RPBE//rev-vdW-DF2 predicts that the reaction ScI3(g) + 5/6 Si3H8(g) → ScSi(s) + 3/2 SiI2(g) + 10/3 H2(g) (remark: this method missed its lab check, putting depositions too far uphill) has an E_elec(products) − E_elec(reactants) of 2.30 eV, a Gibbs free energy of reaction at 200 °C and 1 bar partial pressure of each gas of 0.64 eV, a Gibbs free energy of reaction at 300 °C and 1 bar partial pressure of each gas of 0.33 eV and a Gibbs free energy of reaction at 400 °C and 1 bar partial pressure of each gas of 0.02 eV. rev-vdW-DF2 predicts that the reaction TiCpCl3(g) + 7/2 SiH3N(CH3)2(g) → TiSi2(s) + 7/2 CH3NCH2(g) + 3/2 SiCl2(g) + 5/2 C2H2(g) + 7 H2(g) (remark: this method missed its lab check, putting depositions too far uphill) has an E_elec(products) − E_elec(reactants) of 12.94 eV, a Gibbs free energy of reaction at 200 °C and 1 bar partial pressure of each gas of 5.35 eV, a Gibbs free energy of reaction at 300 °C and 1 bar partial pressure of each gas of 4.01 eV and a Gibbs free energy of reaction at 400 °C and 1 bar partial pressure of each gas of 2.65 eV.